First-principles data

With r2SCAN+rVV10, we obtain for the reaction RuCp2 → Ru(C5H5)* + C5H5* (RuCp2 = bis(cyclopentadienyl)ruthenium) on hydroxylated (-111) surface of monoclinic ZrO2, with 4.5 bridging OH groups per nm² (1.33 nm² cell) (remark: not checked against measurements) a reaction energy (from the separated reactants to the adsorbed products, with the surface annealed) of 0.45 eV. Calculations on Cl substituting for Si at the (103)[010] symmetric tilt grain boundary in C11b MoSi2 (one solute atom per 0.99 nm²) with r²SCAN (remark: not checked against measurements) yield a Rice-Wang change in the work of separation per solute atom (negative if embrittling) (solute left where the cleavage finds it) of -3.68 eV, a change in the work of separation per area (solute left where the cleavage finds it) of -0.59 J/m² and a free-surface segregation energy from a substitutional site in bulk MoSi2 (negative if bound) (solute left where the cleavage finds it) of -5.10 eV. Calculations on the reaction Hf-O-H* + SiMe3(NMe2) → Hf-O-SiMe3* + HNMe2 (next cycle's ligand exchange; following O-H* + HfCl4 → O-HfCl3* + HCl and then O-HfCl3* + H2O → O-HfCl2(OH)* + HCl and then O-HfCl2(OH)* + H2O → O-HfCl(OH)2* + HCl and then O-HfCl(OH)2* + H2O → O-Hf(OH)3* + HCl; the grafted Hf is bonded to one O and one OH of the surface) on α-cristobalite SiO2(101) with 4.9 Q3 silanols (single Si-OH) per nm² (1.63 nm² cell) with r2SCAN+rVV10 yield a Bader charge of the reacting O atom at the transition state of -1.25 e, a Bader charge of the reacting H atom at the transition state of 0.48 e, a Bader charge of the reacting Si atom at the transition state of 2.97 e and a Bader charge of the reacting N atom at the transition state of -1.34 e. With r²SCAN, we obtain for an O atom (bonded to 3 Zn; 2.53 Å from the defect) at interstitial H (charge -1; as H on metal; nearest metals Zn at 1.6 Å, Zn at 1.7 Å, Zn at 3.2 Å, Zn at 3.2 Å and Zn at 3.2 Å) in a-GaZnO (Ga:Zn = 1:5) (remark: such values missed their lab check; a learned potential made the glass; usually not the lowest form at this charge) a quadrupole coupling C_Q of ¹⁷O of 4.13 MHz and a field-gradient asymmetry η of 0.47. Calculations on an intermediate of the gas-phase ligand exchange NbCl5 + Al(N(CH3)2)3 → Nb(N(CH3)2)Cl4 + Al(N(CH3)2)2Cl (singlet, with both the old and the new bonds) with r2SCAN-D4//ωB97X-D3(BJ) (remark: not checked against measurements) yield an enthalpy at 298 K relative to the separated reactants of -132.1 kJ/mol. Calculations on CH2NH* on Si-terminated TaSi2(10-12) with rev-vdW-DF2 (remark: this method missed its lab check; the surface itself rearranges) yield an adsorption energy (negative if bound) of -2.04 eV and a formation energy (against CH4(g), NH3(g) and H2(g)) of 0.36 eV. With ωB97X-D3(BJ), we obtain for the transition state of the gas-phase oxidative addition IrCp(CO) + H2 → IrH2Cp(CO) (triplet path) a H-H distance (breaking bond) of 1.05 Å, a H-H Mayer bond order (breaking bond) of 0.42, a Ir-H distance (shorter forming bond) of 1.65 Å, a Ir-H Mayer bond order (shorter forming bond) of 0.56, a Ir-H distance (longer forming bond) of 1.70 Å and a Ir-H Mayer bond order (longer forming bond) of 0.53. With r²SCAN, we obtain for a vacancy (Va_Au) in gold (Fm-3m, cubic) (remark: the same calculation in PBEsol missed its lab check) an isotropic principal value of the elastic dipole (positive if it expands the crystal) of -6.6 eV. Calculations on F on O's site in amorphous InGaZnO4 (cooled at 3 K/ps) (at an O site originally bonded to Zn at 1.98 Å, In at 2.15 Å, In at 2.17 Å, In at 2.19 Å, Fermi level at the conduction band minimum, against ½F2 and ½O2) with HSE (remark: a learned potential made the glass; not checked against measurements; one site in one model) yield a formation energy (charge +1) of -1.10 eV and a formation energy (charge -1) of 1.34 eV. With rev-vdW-DF2, we obtain for gaseous Rh(C6H10)(C5H5) (C6H10 has SMILES C=C(C)C(=C)C) (from the crystal with space group P21/c, 4 formula units per primitive cell, hypothetical packing copied from the Co analogue) a dipole moment of 1.09 D and a mean Rh-C bond length of 2.185 Å. Calculations on polar orthorhombic (Pca21) Hf0.5Zr0.5O2 with Al on 6.25% of the cation sites, Sc on 6.25% of the cation sites and compensating vacancies on 3.12% of the O sites (stress-free, one quasi-random Hf14Zr14Al2Sc2O62 cell, uniform polarization reversal through the tetragonal structure) with GGA-PBEsol (remark: not checked against measurements; a more distorted form of the stress-free polar phase is lower) yield an energy of the reversed state relative to the start, with the dopants left in place of 41.4 meV per formula unit and a spontaneous polarization (half the charge switched along c) of 44.5 μC/cm². With one-shot HSE06 on r2SCAN+rVV10 orbitals and geometries, we obtain for an antipolar o-HfO2 (100) film (Pbca, freestanding, 6 cation layers thick) (indexed on a 10.0 × 5.2 × 5.0 Å cell, with 1 NH3 taken up on each face per 26 Å² cell) (remark: this method missed its lab check; sensitive to the arrangement of H; the k-mesh can miss a band edge) an ionisation energy (from the bulk band edge, mean of both faces) of 6.59 eV.